When CuGa4V2 (P4/mbm) is calculated with DFT (r2SCAN), the formation enthalpy is -0.25 eV per atom.
We ran DFT (r2SCAN) on VZn4Zr (F-43m) and found that its formation enthalpy is -0.26 eV per atom.
When As2Cu3Na3S6 (I-43m) is calculated with hybrid DFT (HSE06), the formation enthalpy is -0.55 eV per atom.
When B4Mn2W (Immm) is calculated with DFT (r2SCAN), the formation enthalpy is -0.39 eV per atom.